[hybrid DFT (HSE06)] an adatom of Al on free-standing monolayer InSe (remark: depends on the cell's size; the same atoms are lower as another defect; not checked against measurements): defect formation energy in the neutral charge state, with the Al chemical potential set by fcc Al = 2.26 eV
[rev-vdW-DF2] Ti_Se point defect in suspended monolayer 2H-MoSe2 (remark: a lower bound, as the guest's own compounds aren't counted; not checked against measurements): zero-charge defect formation energy, molybdenum-rich growth conditions, bulk hcp Ti as reference phase = 1.55 eV, zero-charge defect formation energy, selenium-rich growth conditions, bulk hcp Ti as reference phase = 2.47 eV
[rev-vdW-DF2] Ti on W's site beside O on Se's site in free-standing monolayer 2H-WSe2 (remark: not checked against measurements): formation energy when neutral (from hcp Ti, O2 gas, bcc W and solid Se) = -2.87 eV
[hybrid DFT (HSE06)] Sn_Ga in free-standing monolayer GaSe (remark: a lower bound, as the guest's own compounds aren't counted; not checked against measurements): neutral defect formation energy under Ga-rich conditions, with μ_Sn referenced to α-Sn = 1.89 eV, neutral defect formation energy under Se-rich conditions, with μ_Sn referenced to α-Sn = 0.47 eV
[rev-vdW-DF2] Cr on Mo's site beside O on S's site in free-standing monolayer 2H-MoS2 (remark: its spin or shape changed in this method; a lower bound, as the guest's own compounds aren't counted; not checked against measurements): energy of formation of the uncharged defect in molybdenum-rich conditions, with chromium referred to body-centred cubic Cr and oxygen to gaseous O2 = -1.87 eV, energy of formation of the uncharged defect in sulfur-rich conditions, with chromium referred to body-centred cubic Cr and oxygen to gaseous O2 = -3.20 eV
[r2SCAN+rVV10] Cl_S point defect in suspended monolayer 2H-WS2 (remark: not checked against measurements): neutral-defect formation energy versus Cl2(g) and α-S = 1.49 eV
[r2SCAN+rVV10] I on Te's site in free-standing monolayer 2H-MoTe2 (remark: not checked against measurements): neutral-defect formation energy with μ_I and μ_Te from solid I and solid Te = 1.17 eV
[rev-vdW-DF2] In_Ga in free-standing monolayer GaS (remark: not checked against measurements): neutral-defect formation energy with μ_In and μ_Ga from solid In and solid Ga = 0.40 eV
[hybrid DFT (HSE06)] adsorbed Se adatom on a free-standing pentagonal PdSe2 sheet one layer thick (remark: depends on the cell's size; a hybrid suits the metal reservoir poorly; not checked against measurements): ΔE_f (q = 0, solid Se reference) = 0.74 eV, formation energy at q = 0 under selenium-rich conditions = 0.74 eV, formation energy at q = 0 under palladium-rich conditions = 1.39 eV
[rev-vdW-DF2] vanadium on Hf's site in free-standing monolayer 1T-HfS2 (remark: not checked against measurements): formation energy when neutral (from bcc V and hcp Hf) = 2.90 eV
[rev-vdW-DF2] Ge on B's site beside a vacancy of N in free-standing monolayer h-BN (remark: not checked against measurements): formation energy when neutral (from diamond-structure Ge, α-B and N2 gas) = 7.97 eV
[r2SCAN+rVV10] O on an outer site of N in free-standing monolayer WSi2N4 (remark: not checked against measurements): formation energy when neutral (from O2 gas and N2 gas) = 0.67 eV